Computed values

Q: What does PBEsol give for a neutral W vacancy (8-fold site) in PdW$_4$Ta$_5$ (P4/mmm) (40-atom supercell)?
A: The electronic DOS in a window of about ±0.4 eV centered on the Fermi energy is 0.832 states/eV per atom.

Task: estimate the r2SCAN result for a substitutional W impurity at the Pu site in rock-salt BiPu (1 out of 16).
Answer: electronic DOS in a window of about ±0.4 eV centered on the Fermi energy 1.385 states/eV per atom, spin polarisation of the electronic states near the Fermi level 93.93 % and largest local magnetic moment (spin contribution) 5.229 μ_B

Q: What does PBEsol give for K2PdNiH6 (P-3m1)?
A: The electronic DOS in a window of about ±0.4 eV centered on the Fermi energy is 0.112 states/eV per atom.

Q: What does HSE06 give for a neutral As vacancy (site 2 of 3) in Ba2MgCu3As4 (P-4m2) (30-atom cell)?
A: The electronic DOS in a window of about ±0.4 eV centered on the Fermi energy is 0.125 states/eV per atom.

Task: estimate the r2SCAN result for the neutral point defect V<sub>Nb</sub> in K<sub>3</sub>TiNb<sub>2</sub>O<sub>9</sub> (No. 164) (periodic cell with 30 atoms).
Answer: electronic DOS in a window of about ±0.4 eV centered on the Fermi energy 0.356 states/eV per atom

Task: estimate the optB86b-vdW result for SnNb$_6$S$_8$ (P$\bar{3}$).
Answer: electronic DOS in a window of about ±0.4 eV centered on the Fermi energy 0.341 states/eV per atom

Q: What does r2SCAN give for a substitutional Al impurity at the Zn site in Zn$_2$AgZr (Fm$\bar{3}$m) (1 out of 16)?
A: The electronic DOS in a window of about ±0.4 eV centered on the Fermi energy is 0.409 states/eV per atom.

Task: estimate the r2SCAN result for a substitutional Co impurity at the Cu site in Sn$_4$Cu$_2$Ni (R$\bar{3}$m) (1 out of 8).
Answer: electronic DOS in a window of about ±0.4 eV centered on the Fermi energy 0.400 states/eV per atom

Task: estimate the PBEsol result for a neutral Si vacancy (next to 9 Mo and 1 Ni) in NiMo$_9$Si$_6$ (C2) (32-atom supercell).
Answer: electronic DOS in a window of about ±0.4 eV centered on the Fermi energy 0.646 states/eV per atom

Task: estimate the HSE06 result for Co substituting for Ga (site 2 of 3) in In3Ga3N4As2 (P3m1) (1 in 9).
Answer: electronic DOS in a window of about ±0.4 eV centered on the Fermi energy 0.088 states/eV per atom, spin polarisation of the electronic states near the Fermi level -0.61 %, net spin magnetic moment per cell 2.969 μ_B and largest local magnetic moment (spin contribution) 2.650 μ_B

Q: What does PBEsol give for Mn6GeSn (Pm-3)?
A: The electronic DOS in a window of about ±0.4 eV centered on the Fermi energy is 1.470 states/eV per atom, the spin polarisation of the electronic states near the Fermi level is 38.72 % and the largest local magnetic moment (spin contribution) is 1.040 μ_B.

Task: estimate the optB88-vdW result for a substitutional Ta impurity at the Hf site in ordered Hf$_{0.25}$Zr$_{0.75}$Bi (Pmmn) (1 out of 4).
Answer: electronic DOS in a window of about ±0.4 eV centered on the Fermi energy 0.602 states/eV per atom

Q: What does LDA give for CaAg (Pm-3m)?
A: The electronic DOS in a window of about ±0.4 eV centered on the Fermi energy is 0.683 states/eV per atom.

Task: estimate the HSE06 result for a substitutional Cu impurity at the Ni site in half-Heusler NiTiSb (1 out of 8).
Answer: electronic DOS in a window of about ±0.4 eV centered on the Fermi energy 0.661 states/eV per atom

Task: estimate the PBEsol result for a neutral Ir vacancy (site 1 of 2) in NiIr$_5$La$_8$ (I$\bar{4}$) (28-atom supercell).
Answer: electronic DOS in a window of about ±0.4 eV centered on the Fermi energy 0.631 states/eV per atom

Task: estimate the HSE06 result for a substitutional W impurity at the Zr site in ZrCo$_2$Si$_2$ (I4/mmm) (1 out of 5).
Answer: electronic DOS in a window of about ±0.4 eV centered on the Fermi energy 0.308 states/eV per atom

Q: What does LDA give for VTi$_2$Ge$_2$ (P4/mbm)?
A: The electronic DOS in a window of about ±0.4 eV centered on the Fermi energy is 0.695 states/eV per atom.

Q: What does vdW-DF3-opt1 give for a substitutional Ge impurity at the Sb site in Ti$_4$C$_2$SbP (P$\bar{6}$m2) (1 out of 4)?
A: The electronic DOS in a window of about ±0.4 eV centered on the Fermi energy is 0.469 states/eV per atom.

Q: What does PBEsol give for a neutral Zr-on-W antisite (site 2 of 2) in Zr3W3N4 (C2) (30-atom cell)?
A: The electronic DOS in a window of about ±0.4 eV centered on the Fermi energy is 0.396 states/eV per atom.

Q: What does TM give for a substitutional Sc impurity at the W site (site 1 of 2) in MoW$_2$NbTe$_8$ (P3m1) (1 out of 6)?
A: The electronic DOS in a window of about ±0.4 eV centered on the Fermi energy is 0.460 states/eV per atom.

Task: estimate the HISS result for a substitutional Ir impurity at the Co site in Sn$_2$Co (I4/mcm) (1 out of 8).
Answer: electronic DOS in a window of about ±0.4 eV centered on the Fermi energy 0.271 states/eV per atom

Q: What does HSE06 give for W$_3$NbS$_5$Te$_3$ (P3m1)?
A: The electronic DOS in a window of about ±0.4 eV centered on the Fermi energy is 0.218 states/eV per atom.

Q: What does HSE06 give for a substitutional Co impurity at the Al site in B2 AlIr (1 out of 16)?
A: The electronic DOS in a window of about ±0.4 eV centered on the Fermi energy is 0.109 states/eV per atom, the spin polarisation of the electronic states near the Fermi level is 7.35 %, the net spin magnetic moment per cell is 2.92 μ_B and the largest local magnetic moment (spin contribution) is 2.372 μ_B.

Task: estimate the HSE06 result for CoMoVTi (P4mm).
Answer: electronic DOS in a window of about ±0.4 eV centered on the Fermi energy 0.523 states/eV per atom